Compound; System; Functional; Remark; Mean energy of the second-lowest majority-spin W d level in the conduction band (above the valence band edge) [eV]; Bottom of the second-lowest majority-spin W d level in the conduction band (above the valence band edge) [eV]; Top of the second-lowest majority-spin W d level in the conduction band (above the valence band edge) [eV]; Filling of the second-lowest majority-spin W d level in the conduction band [%]; Share on W of the second-lowest majority-spin W d level in the conduction band [%]
W-substituted SnO2 (P42/mnm, 3.12% of the Sn sublattice, dopant concentration 8.6×10²⁰ cm⁻³); neutral dopants arranged periodically, fixed undoped r2SCAN cell, without spin-orbit interaction; LAK on r2SCAN geometries; not checked against measurements; 3.29; 3.28; 3.31; 3; 69